Task: estimate the binary-encounter-Bethe (BEB) theory on G0W0 levels//ωB97X-D3(BJ) result for gaseous AsEt2 (name: diethylarsenic) (remark: not checked against measurements).
Answer: total electron ionization cross section at 50 eV 16.3 Å², total electron ionization cross section at 70 eV 16.8 Å², total electron ionization cross section at 100 eV 15.9 Å², total electron ionization cross section at 200 eV 12.2 Å², total electron ionization cross section at 500 eV 6.93 Å² and total electron ionization cross section at 1000 eV 4.15 Å²

Task: estimate the binary-encounter-Bethe (BEB) theory on G0W0 levels//ωB97X-D3(BJ) result for gaseous InMe(AsH3) (name: (arsine)(methyl)indium) (remark: not checked against measurements).
Answer: total electron ionization cross section at 50 eV 13.9 Å², total electron ionization cross section at 70 eV 14.1 Å², total electron ionization cross section at 100 eV 13.3 Å², total electron ionization cross section at 200 eV 10.2 Å², total electron ionization cross section at 500 eV 5.94 Å² and total electron ionization cross section at 1000 eV 3.61 Å²

Q: What does binary-encounter-Bethe (BEB) theory on G0W0 levels//ωB97X-D3(BJ) give for gaseous HfF(OH)2 (name: fluorodihydroxohafnium) (remark: not checked against measurements)?
A: The total electron ionization cross section at 50 eV is 9.05 Å², the total electron ionization cross section at 70 eV is 9.86 Å², the total electron ionization cross section at 100 eV is 9.95 Å², the total electron ionization cross section at 200 eV is 8.41 Å², the total electron ionization cross section at 500 eV is 5.22 Å² and the total electron ionization cross section at 1000 eV is 3.24 Å².

Task: estimate the binary-encounter-Bethe (BEB) theory on G0W0 levels//ωB97X-D3(BJ) result for gaseous Mo(dmae)2 (name: bis(2-dimethylaminoethoxo)molybdenum) (remark: not checked against measurements; a ground state's spin is unsure).
Answer: total electron ionization cross section at 50 eV 38.6 Å², total electron ionization cross section at 70 eV 40.7 Å², total electron ionization cross section at 100 eV 39.6 Å², total electron ionization cross section at 200 eV 31.5 Å², total electron ionization cross section at 500 eV 18.6 Å² and total electron ionization cross section at 1000 eV 11.3 Å²

Task: estimate the binary-encounter-Bethe (BEB) theory on G0W0 levels//ωB97X-D3(BJ) result for gaseous La(iPr-fmd) (name: (N,N'-diisopropylformamidinato)lanthanum) (remark: not checked against measurements; a ground state's spin is unsure).
Answer: total electron ionization cross section at 50 eV 32.6 Å², total electron ionization cross section at 70 eV 33.1 Å², total electron ionization cross section at 100 eV 31.3 Å², total electron ionization cross section at 200 eV 24.0 Å², total electron ionization cross section at 500 eV 13.8 Å² and total electron ionization cross section at 1000 eV 8.27 Å²

Q: What does binary-encounter-Bethe (BEB) theory on G0W0 levels//ωB97X-D3(BJ) give for gaseous Ni(CO)3(PMe3) (name: tricarbonyl(trimethylphosphine)nickel) (remark: not checked against measurements)?
A: The total electron ionization cross section at 50 eV is 23.4 Å², the total electron ionization cross section at 70 eV is 25.6 Å², the total electron ionization cross section at 100 eV is 25.9 Å², the total electron ionization cross section at 200 eV is 22.0 Å², the total electron ionization cross section at 500 eV is 13.8 Å² and the total electron ionization cross section at 1000 eV is 8.62 Å².

Q: What does binary-encounter-Bethe (BEB) theory on G0W0 levels//ωB97X-D3(BJ) give for gaseous MoO(acac) (name: (acetylacetonato)oxomolybdenum) (remark: not checked against measurements; a ground state's spin is unsure)?
A: The total electron ionization cross section at 50 eV is 22.0 Å², the total electron ionization cross section at 70 eV is 23.4 Å², the total electron ionization cross section at 100 eV is 23.1 Å², the total electron ionization cross section at 200 eV is 18.8 Å², the total electron ionization cross section at 500 eV is 11.3 Å² and the total electron ionization cross section at 1000 eV is 6.88 Å².

Q: What does binary-encounter-Bethe (BEB) theory on G0W0 levels//ωB97X-D3(BJ) give for gaseous RhCp(CO)(thf) (name: carbonyl(cyclopentadienyl)(tetrahydrofuran)rhodium) (remark: not checked against measurements)?
A: The total electron ionization cross section at 50 eV is 34.4 Å², the total electron ionization cross section at 70 eV is 36.4 Å², the total electron ionization cross section at 100 eV is 35.6 Å², the total electron ionization cross section at 200 eV is 28.5 Å², the total electron ionization cross section at 500 eV is 16.9 Å² and the total electron ionization cross section at 1000 eV is 10.3 Å².